DFT results

crystal, space group, case, method, remark, result
ordered Ge0.25Si0.75, P-4m2, "Au(i) defect, ordered phase of the alloy", DD-RSH-CAM, -, nearest-neighbor Au-Si distance (charge state +1) 2.42 Å; nearest-neighbor Au-Si distance (charge state 0) 2.46 Å; nearest-neighbor Au-Si distance (charge state -1) 2.30 Å
F on O's site in amorphous InGaZnO4 of low density (4.75 g/cm³), -, "at an O site originally bonded to Ga at 1.80 Å, Zn at 1.91 Å, Zn at 2.10 Å, Fermi level at the conduction band minimum, against ½F2 and ½O2", HISS, a learned potential made the glass; not checked against measurements; one site in one model, energy required to form the defect in charge state +1 -0.30 eV; energy required to form the defect in charge state -1 0.26 eV
baddeleyite-type hafnium dioxide, -, "H(i)–H(i) center, total magnetic moment 1 μB for q = +1 and 0 μB for q = 0, metastable configuration at q = +1", r²SCAN + one-dimensional multiphonon theory with HSE06 coupling, "one charge is never the lowest (negative U); one vibration describes it poorly; the host also self-traps holes; from an extrapolated curve; other routes probably dominate; such values missed their lab check badly, and real capture can be far faster", "direct multiphonon-emission cross section for valence-band hole capture at 300 K, q = 0 1.1e-23 cm²"
electron-impact ion-pair formation from gas-phase Mo(PH3) giving PH3⁺ + Mo⁻, -, -, B2GP-PLYP-D3(BJ)//ωB97X-D3(BJ), "not checked against measurements; a species has a lower, rearranged form", thermochemical threshold E_th(0 K) 9.36 eV
adlayer of HfCp on Si-terminated HfSi(210) (axes b < c < a), -, slab cell with a surface area of 1.07 nm², rev-vdW-DF2, lies above a mixture of thinner and denser layers in rev-vdW-DF2, surface work function at 1.9 adsorbates/nm² 3.41 eV; average Bader charge per adsorbate at a coverage of 1.9 nm⁻² 0.38 e
Si dangling bond back-bonded to three Si atoms near the Si2N2O/Si(001) interface, -, "1.0 Å into the Si from interface 2, total charge 0, reaction: Si• + H2 → Si-H + H", r2SCAN, "one path at one site in one model; the released atom ends up bonded, not free; an end point may not be fully relaxed; the same calculation in HSE06 missed its lab check", "E_IS relative to neutral DB + H2(g) 0.59 eV; E_TS − E(DB⁰) − E(H2, gas) 1.39 eV; reaction energy from isolated reactants to isolated products 1.36 eV"
surface reaction CH3CH* + O* ⟶ CH2CH* + OH* on the Ir(111) slab, -, -, r²SCAN+rVV10//rev-vdW-DF2, the same calculation in rev-vdW-DF2 missed its lab check, activation barrier with respect to the separately adsorbed reactants 1.10 eV
gas-phase reaction SiCl3(CH2CH2CH3) + SiH(OSiH3)3 → SiHCl2(CH2CH2CH3) + SiCl(OSiH3)3, -, second reactant: a molecular model of a hydride; surface modeled: silica, PW6B95-D3(BJ)//ωB97X-D3(BJ), not checked against measurements, activation enthalpy at 298 K relative to the separated reactants on the singlet surface 152.7 kJ/mol
the reaction CH3NH* → CH3N* + H* on Al-terminated γ-TiAl(110), -, -, optB88-vdW//rev-vdW-DF2, the same calculation in rev-vdW-DF2 missed its lab check, "intrinsic activation energy of the surface step, from the adsorbed reactant 0.84 eV"
pair of neutral Na and Cd atoms in vacuum, -, "lowest electronic state found, relative to the separated-atom limit", scalar-relativistic Hartree-Fock, not checked against measurements, interaction energy ΔE_int at 0.2 Å 9641.8 eV; interaction energy ΔE_int at 0.25 Å 5925.3 eV; interaction energy ΔE_int at 0.3 Å 3896.5 eV; interaction energy ΔE_int at 0.35 Å 2715.7 eV; interaction energy ΔE_int at 0.4 Å 1952.9 eV; interaction energy ΔE_int at 0.45 Å 1413.6 eV
Si–Si bond rupture in aqueous medium with F⁻ as the etching species (silicon represented by the cluster Si(OH)F2–SiH3), -, "3 added explicit waters, c(etchant) = 1 mol/L, along the associative path", r²SCAN-D4/SMD//B3LYP-D4, this method missed its lab check; the change with temperature is unreliable, log10(k_Eyring/s⁻¹) per bond at 80 °C with 1 mol/L etchant 2.9
"NiSi(010) (clean surface, Pnma indexing, b = shortest axis)", -, "surface Ni atom (bonded to 4 Si, and to C and Al of the adsorbate; 0.2 Å above the adsorbate-free surface's top heavy atom) beside reacted AlEt3 (split into C4H10Al (on Ni) and C2H5 (on Si)), surface concentration Γ = 0.89 nm⁻²", RPBE ΔSCF on r²SCAN+rVV10 geometries, "its lab check passed, but had no case like this; the thin slab distorts; the surface is metastable, as it has a lower form; its calibration, in a metal, may not carry over; other products may be lower", "Ni 2p3/2 binding energy (referenced to the Fermi level, calibrated to one measured line) 853.17 eV"
Al (aluminium), Fm-3m, "freestanding [111]-oriented nanowire, 1.58 nm in diameter,, periodic cell of 85 atoms, current parallel to the wire, at 300 K", PBEsol on rescaled r²SCAN geometries, not checked against measurements, ballistic conductance 21.0 G₀; ballistic conductance normalised to cross-sectional area 0.821 ×10¹⁵ S/m²; ballistic conductance per unit area relative to bulk 0.556; conductivity relative to bulk at the same constant relaxation time 0.321
fluorinated (10-10) facet of wurtzite-phase ZnO carrying 11.9 F per square nanometre, -, "reaction Zn* + F* + CF3COOH(g) → Zn(CF3COO)* + HF(g) at a top Zn atom (originally bonded to 4 F and 1 O), 1.34 nm² slab cell", HSE06-D3(BJ)//r²SCAN+rVV10, "not checked against measurements; the surface is metastable, as it has a lower form", reaction energy ΔE for taking up the ligand -0.25 eV
Ni2Si (dinickel silicide), Pnma, "O at a vacancy trap on the Ni sublattice, symmetry-distinct Ni site of lowest energy, 2 O–Si and 2 O–Ni contacts, vacancy creation included, O via conversion of H2O to H2, elemental Ni reservoir", PBEsol on rescaled r²SCAN geometries, not checked against measurements, dissolution energy neglecting zero-point vibrations 3.00 eV; zero-point-corrected dissolution energy (zero-point term from r²SCAN) 2.77 eV
In2O3 (amorphous), -, "O atom (bonded to 3 In at 2.08 to 2.22 Å), pristine, quenched model 4", HSE06 on r²SCAN geometries, such values missed their lab check; a learned potential made the glass, oxygen-17 quadrupolar coupling C_Q 4.39 MHz
N2H4(ad) → NH2NH(ad) + H(ad) on Cp/Mo(110) (Cp precoverage 2.3 × 10¹⁴ cm⁻²), -, slab cell with a surface area of 1.75 nm², optB88-vdW//rev-vdW-DF2, "the same calculation in rev-vdW-DF2 missed its lab check on clean surfaces' barriers; the barrier may be too high, as the path starts above the reactants' lowest state", "intrinsic activation energy of the surface step, from the adsorbed reactant 0.62 eV; E_a of the reverse step, with the products adsorbed apart as the reference 2.05 eV"
Co, P63/mmc, "free-standing 0.93 nm diameter [10-10] nanowire, 28 atoms per repeat, 300 K, current along the wire", PBEsol, not checked against measurements, ballistic conductance 7.89 G₀; ballistic conductance normalised to cross-sectional area 0.898 ×10¹⁵ S/m²; ballistic conductance per unit area relative to bulk 0.826; conductivity relative to bulk at the same constant relaxation time 0.792; majority-spin fraction of the ballistic conductance 51 %
rutile-structured TiO2 with Ti-site co-substitution of 2 Mg and 4 Ta per 12-f.u. supercell, -, "lowest arrangement found, stress-free, space group Cmmm", r²SCAN+rVV10, not checked against measurements, computed E_gap 2.55 eV
interfacial S at coincident Rh(111)/w-AlN(000-1) (N-terminated), -, "substituting at the most open Rh lattice site, areal density one solute per 0.75 nm², 4:3 cell matching, rotation angle 30°, AlN in-plane strains of -0.1% and -0.1%", r2SCAN, "not checked against measurements; an idealized interface, with no sites tried inside the AlN", segregation energy relative to a substitutional site in bulk Rh (negative = favorable segregation) -1.76 eV
the reaction AlH3(N(CH3)3)* → AlH2(N(CH3)3)* + H* on Al-terminated θ-CuAl2(001) precovered with 2.2 dmap per nm², -, "1.83 nm² cell, dmap: 1-dimethylamino-2-propoxide", harmonic transition-state theory on RPBE//rev-vdW-DF2, "the saddle has no imaginary mode on a rigid slab; the surface itself rearranges; may be too fast, as any rise to the separated fragments isn't counted", "common logarithm of the reaction probability per surface collision from the gas phase at 300 °C, layer blocking not included -15.7"
"Y- and F-doped o-Hf0.5Zr0.5O2 (Pca2₁), Y on 6.25% of cation sites and F on 3.12% of anion sites", -, "zero stress, single Hf15Zr15Y2O62F2 SQS cell, homogeneous polarization switching with polar and spacer layers interchanged", LDA, not checked against measurements, ferroelectric switching energy barrier 69.3 meV per formula unit; end-point energy difference of the switching path (final minus initial) at fixed dopant arrangement 37.8 meV per formula unit; P_s = ΔP/2 along the c axis 53.7 μC/cm2
quartz (silicon(IV) oxide), P3_221, "C(i) defect, charge +1, spin 1/2, about C1 symmetry, nucleus: O with 2 Si at 1.58 to 1.63 Å, 3.67 Å from the atom with the most spin", DD-PBE0 on HSE06 geometries, "a lower, rearranged state exists", a_iso(¹⁷O) -13.6 MHz; ¹⁷O dipolar hyperfine coupling T (A∥ = a_iso + 2T) -3.04 MHz; ¹⁷O quadrupolar coupling constant C_Q -4.91 MHz; N↑ − N↓ in the atom's Voronoi cell 0.015 electrons
bare TiN(100) slab, -, "reaction [C2H5O]* + MoO2Cl2 → Cl* + [C2H5O]MoO2Cl at a full inhibitor layer of ethanol (bound by EtOH → C2H5O* + ½ H2; 6.7 per nm²), in-plane cell area 1.78 nm²", r²SCAN+rVV10, "not checked against measurements; its electronic state is in doubt; the adsorbed precursor is ionized, so this holds only at about one per cell", "E_TS − E_IS, with the adsorbed state as initial state (IS) 1.36 eV"
H-covered Si(100)-(2×1) at 1 ML (one H per dimer atom), -, "reaction Si-H* + HfBr4 → Si-HfBr3* + HBr (ligand exchange on a hydrogen-ended surface), in-plane supercell area 1.18 nm²", ωB97M-V//r²SCAN+rVV10, not checked against measurements, "surface reaction barrier from the adsorbed reactant, E_act 1.83 eV; apparent barrier referenced to separated reactants 1.23 eV; energy barrier of the reverse surface reaction, from adsorbed products 0.26 eV; energetic span δE, max(E_j − E_i) with state j after state i, desorption included 1.93 eV"
pristine W(110), -, "surface W atom (bonded to 10 W, and to N of the adsorbate; level with the adsorbate-free surface's top heavy atom) beside reacted trisilylamine (split into H8NSi3 (on W) and H (on W)), surface concentration Γ = 0.88 nm⁻²", r²SCAN ΔSCF on r²SCAN+rVV10 geometries, "its lab check passed, but had no case like this; other products may be lower", "W 4f7/2 binding energy (referenced to the Fermi level, calibrated to one measured line) 31.32 eV; W 4f7/2 relative binding energy (substrate line set to zero) -0.07 eV; initial-state W 4f7/2 chemical shift referenced to the substrate signal 0.02 eV; W 4f7/2 core-level shift from the substrate line (final-state part only) -0.09 eV"
O interstitial in amorphous In-Ga-Zn-O (In:Ga:Zn = 2:1:3), -, "at a site where it rests at charge 0 as a peroxide ion, with O bonded to Ga at 1.91 Å, In at 2.38 Å, and O bonded to Zn at 2.01 Å, Zn at 2.02 Å, Zn at 2.15 Å", DD-PBE0, "a learned potential made the glass; not checked against measurements, and a related check on crystals missed; a single hole may be bound too weakly; one site in one model; includes a lasting rearrangement of the glass", correlation energy U -1.28 eV
CH3C(C)C(CH)CH3* → CH3C(C)CCH3* + CH* on Ru(0001), -, -, RPBE//rev-vdW-DF2, not checked against measurements, reaction energy with each species adsorbed separately 0.14 eV
Hg2K, Imma, r2SCAN-optimized geometry with lattice parameters a < b < c, PBEsol, -, "resistivity–mean free path product for transport along a, constant-λ approximation 17.3 ×10⁻¹⁶ Ω m²; (ρ₀λ)_b, constant mean free path 16.0 ×10⁻¹⁶ Ω m²; ρ₀λ product along c (constant mean free path approximation) 21.4 ×10⁻¹⁶ Ω m²; resistivity-mean free path product ρλ in the constant-λ approximation (from the orientationally averaged conductivity) 17.9 ×10⁻¹⁶ Ω m²"
"magnesium- and tantalum-codoped wurtzite AlN, with 25% and 12.5% of cation sites occupied, respectively", -, "zero stress, one Al30Mg12Ta6N48 SQS supercell, best unconstrained minimum-energy path found for switching 48 f.u.", PBEsol, not checked against measurements, ferroelectric switching energy barrier 41.7 meV per formula unit
Ga2O3 (amorphous), -, "Ga atom (bonded to 5 O; 3.08 Å from the defect) at interstitial H (charge -1; as H on metal; nearest metals Ga at 1.5 Å, Ga at 3.0 Å, Ga at 3.1 Å, Ga at 3.1 Å and Ga at 3.2 Å)", r2SCAN, "not checked against measurements; a learned potential made the glass; usually not the lowest form at this charge; without the cell's charged background, about 0.2 eV higher per unit of positive charge; with the core hole its sign may differ", "Ga 1s binding energy shift in the initial-state approximation, relative to the Ga mean in the pristine film -0.19 eV; initial-state gallium 1s core-electron binding energy minus that of the same atom without the defect -0.16 eV"
gas-phase dissociative electron attachment e⁻ + GeMe2I → GeMe2 + I⁻, -, -, r²SCAN-D4//ωB97X-D3(BJ), not checked against measurements; a structure keeps a stray imaginary mode, thermochemical threshold E_th(0 K) -0.86 eV